First-principles data

Zr2V3Ir [P63/mmc], neutral V-on-Ir antisite, 36-atom cell / r2SCAN+D3(BJ) / density of states within about 0.4 eV of the Fermi level 1.052 states/eV per atom
Ba₃LaO₄ [P1̄] / r²SCAN / density of states within about 0.4 eV of the Fermi level 0.236 states/eV per atom
La2Cu3Ga [Fmmm] / HSE / density of states within about 0.4 eV of the Fermi level 0.679 states/eV per atom
La₂Ni₃AlGe₄ [P4̄m2], Ge-site Ga (site 1 of 3), doped with 12.5% gallium / MVS / density of states within about 0.4 eV of the Fermi level 0.414 states/eV per atom